Computed values

TiZr3SSe7 (P3m1), As incorporated on the Se sublattice (site 5 of 7), 1-in-21 replacement
functional: PBE+D3(BJ)
a: 3.660 Å
c lattice constant: 23.59 Å
average distance from the impurity site to the 3 nearest atoms: 2.672 Å
volume change per atom: -0.963 %

silicon carbide (R-3m), (11-20) facet, t_film = 4.6 Å
functional: GGA-PBE
nearest-neighbor distance averaged over all atoms: 1.649 Å
vertical distance between the film's topmost and bottommost nuclei: 2.861 Å
shortest interatomic distance: 1.397 Å

MgPtO2 (R-3m), Li incorporated on the Pt sublattice, 1-in-7 replacement
functional: GGA-PBE
substitutional energy: -0.61 eV

In3Al2As3Sb2 (Cm), neutral Al vacancy (next to 3 As and 1 Sb), 30-atom cell, from the pure elements
functional: MACE-MPA-0 (machine-learned potential)
defect formation energy: 2.02 eV

Al2GaTe2S2 (Pm)
functional: GGA-PBE
crystallographic density Dx: 3.932 g/cm³
nearest-neighbor distance averaged over all atoms: 2.448 Å
a: 6.964 Å
lattice constant b: 3.910 Å
c lattice constant: 13.87 Å
angle β between the conventional lattice vectors a and c: 97.86 °

gallium(III) sulfide (R-3), (11-20) facet, t_film = 6.2 Å
functional: GGA-PBEsol
remark: doubtful: it includes the strain energy of another functional's geometry
surface energy per unit area: 0.23 J/m^2

ordered Zr0.5Ti0.5Si2 (Amm2), (010) facet, t_film = 7.2 Å
functional: GGA-PBE
work function Φ: 4.40 eV

TaNbN (P4/nmm)
functional: GGA-PBE
DOS near EF (about ±0.2 eV): 0.597 states/eV per atom

CoNi (R-3m)
functional: GGA-PBEsol
a: 2.439 Å
c lattice constant: 12.05 Å
crystallographic density Dx: 9.437 g/cm³
nearest-neighbor distance averaged over all atoms: 2.439 Å
shortest interatomic distance: 2.439 Å

RbNaBeF4 (P63)
functional: GGA-PBEsol
volume per atom: 16.3 Å^3/atom

WCrPN (P3m1)
functional: PET-OMat-S (machine-learned potential)
Debye characteristic temperature from elastic data: 542.6 K

Mg4Ge2SnSiN8 (P1)
functional: MACE-MPA-0 (machine-learned potential)
bulk elastic modulus: 145 GPa